DFT results

InAl4BN6 (P3m1); DFT (LDA); formation energy from the elements: -1.22 eV per atom